Calculated properties

| Formula | Space group | System | Method | Remark | Result |
|---|---|---|---|---|---|
| Ru3Ir2NiAl2 | P4/mmm | (110) surface, 7.7 Å film | SevenNet-0 (machine-learned potential) | - | surface energy 2.18 J/m2 |
| BiIn2Se4 | Imma, #74 | P_{Se} defect (next to 1 Bi and 3 In), 1 out of 16 | TM | - | density of states within about 0.4 eV of the Fermi level 0.218 states/eV per atom |
| SnZrTe4(110) surface | Imma, #74 | film thickness 11.2 Å | PBEsol | doubtful: the gap is so narrow that the bands may be crossed or inverted | calculated smallest direct gap 0.119 eV |
| Sn3Zn3Cu6S8Se4 | Cm, #8 | Cd_{Zn} defect (site 1 of 3), 1 out of 6 | HSE06 | - | substitution energy 0.39 eV |
| BaSiF6(11-20) surface | R-3m, #166 | film thickness 7.2 Å | PBEsol | - | electron affinity 1.58 eV |
| Ag2Sn3Se8 | C2/m | (110) surface, 13.0 Å film | PBEsol | - | ionization potential 5.13 eV |
| Hf4S5Se3 | P3m1, #156 | Nb_{Hf} defect (site 2 of 4), 1 out of 12 | r2SCAN+D3(BJ) | - | substitution energy 2.34 eV |
| Zr2HfS4Se2 | P3m1, #156 | La_{Hf} defect, 1 out of 4 | r2SCAN+D3(BJ) | - | lattice constant a 3.754 Å; lattice constant c 17.68 Å; mean distance from the doped site to its 6 nearest neighbours 2.833 Å; change in volume per atom 1.699 % |
| V3Ta3SiGe2 | P-62m, #189 | - | r2SCAN | - | magnetic moment 0.42 μB/atom |
| PdCoSi(100) surface | P4/nmm, #129 | film thickness 7.0 Å | r2SCAN | - | surface energy 2.11 J/m2 |
| Pt2Co(001) surface | Cmcm, #63 | film thickness 9.5 Å | optPBE-vdW | - | work function 5.49 eV |
| TiIr2RhAl4 | R-3m | In substituting for Al (8-fold site), 1 in 16 | r2SCAN | not the ground state | lattice constant a 4.296 Å; lattice constant c 21.24 Å; mean distance from the doped site to its 8 nearest neighbours 2.694 Å; change in volume per atom 1.632 % |
| TaW2Mo | F-43m | neutral Mo vacancy, 32-atom cell | HSE06 | - | density of states within about 0.4 eV of the Fermi level 0.471 states/eV per atom |
| PtSnTiSe6 | P312, #149 | free-standing 2D crystal, 2 ML | LDA | - | electron affinity 5.63 eV |
| Ga9Ag2Mg3 | C2/m, #12 | In_{Ag} defect, 1 out of 4 | HSE06 | - | density of states within about 0.4 eV of the Fermi level 0.284 states/eV per atom |
| CaRuBi2O8 | P2/m | neutral O vacancy (site 1 of 3), 24-atom cell, from the pure elements | LDA | doubtful: it includes the strain energy of another functional's geometry | formation energy 1.11 eV |
| Nb2MoCrN4 | C2/m | neutral N interstitial, 32-atom cell, from the pure elements | PBEsol | doubtful: the cell isn't fully relaxed | formation energy 2.80 eV |
| AlY4Cl5 | P-1, #2 | - | r2SCAN+SOC | - | density of states within about 0.4 eV of the Fermi level 0.356 states/eV per atom |
| V2HfO7 | Pa-3, #205 | Re_{V} defect, 1 out of 8 | PBEsol | doubtful: the moment doesn't fit the electron count, so bands are partly filled on this k-mesh | net spin moment of the cell 1.812 μB; largest spin moment on one atom 0.453 μB |
| HgCu2GeSe2Te2 | C2, #5 | Au_{Hg} defect, 1 out of 4 | SOGGA | doubtful: it includes the strain energy of another functional's geometry | substitution energy 0.48 eV |
| Ir2Gd2O7 | Fd-3m, #227 | neutral Vac_{Ir} defect, 44-atom simulation cell, with respect to the elemental phases | r2SCAN | - | formation energy 4.02 eV |
| YBaB12 | P4/mmm, #123 | O_{B} defect (site 1 of 3), 1 out of 24 | AM05 | - | density of states within about 0.4 eV of the Fermi level 0.077 states/eV per atom |
| CoFeCaC2 | I-4m2, #119 | - | PBEsol | - | formation energy -0.19 eV/atom |
| BaSb3 | C2/m | - | r2SCAN | - | lattice constant a 10.92 Å; lattice constant b 8.647 Å; lattice constant c 6.568 Å |
| orthorhombic TiBaO3 | - | Mo_{Ti} defect, 1 out of 8 | r2SCAN | - | net spin moment of the cell 2 μB |
| Ni4CaSb2(101) surface | I4/mcm, #140 | film thickness 13.5 Å | r2SCAN | - | density of states within about 0.2 eV of the Fermi level 0.702 states/eV per atom |
| Cd3STe2 | P3m1 | (11-20) surface, 8.9 Å film | r2SCAN+D3(BJ)-ATM | - | surface energy 0.33 J/m2 |
| AgAsO3 | R-3 | (11-20) surface, 9.8 Å film | PBEsol | - | calculated band gap 0.95 eV |
| Ag3Pt13 | Amm2, #38 | Zn_{Ag} defect (next to 1 Ag and 11 Pt), 1 out of 6 | PBEsol | - | density of states within about 0.4 eV of the Fermi level 1.157 states/eV per atom |
| ZnCu2IrSc4 | R-3m, #166 | neutral Vac_{Sc} defect (14-fold site), 32-atom supercell | r2SCAN | - | mean outward shift of the defect site's first shell of neighbours -0.004 Å; largest shift of a host atom 0.179 Å |
| BePbZn6S8 | Cm | neutral S vacancy (site 2 of 8), 32-atom cell, from the pure elements | PBEsol | - | formation energy 3.31 eV |
| Pd2PtNi5 | Cmmm | - | r2SCAN | - | magnetic moment 0.63 μB/atom |